intermetallic Ta3RhPt2 [P4/mmm, #123] | r2SCAN meta-GGA | mean density of states in a window of roughly ±0.2 eV centred on E_F 0.601 states/eV per atom | direction-averaged Drude plasma frequency 6.196 eV | in-plane Drude plasma frequency 6.654 eV | (ρλ)_avg over directions 8.461 10⁻¹⁶ Ω m² | resistivity–mean free path product in the basal plane 7.273 10⁻¹⁶ Ω m² | (ρλ)_c 12.57 10⁻¹⁶ Ω m²
Pb3O4 [Pbam], +4.5% uniaxial strain along [010] | r2SCAN meta-GGA | a-axis length 6.904 Å | cell length b 10.39 Å | lattice parameter c 3.420 Å | volumetric mass density 9.276 g/cc | mean nearest-neighbour distance 2.239 Å | smallest first-neighbour distance of oxygen 2.191 Å [measured: unstrained Pb3O4 (minium, P42/mbc): density = 9100 kg/m³, or 9.1 g/cm³]
Ca2BiI [R-3m] | GGA-PBEsol | C13 16.42 GPa | C33 36.57 GPa | C44 14.60 GPa | Poisson's ratio ν_H in the Hill approximation 0.264 | polycrystalline P-wave velocity 3.017 km/s | polycrystalline shear wave velocity 1.709 km/s
ordered GeS0.5Te0.5 [R3m, #160] | r²SCAN0 | theoretical direct gap E_g,dir 1.553 eV